Compound	Symmetry	Method	Formation enthalpy [eV/atom]
CaCdO14Ta3Tl3	#15	PBEsol	-2.1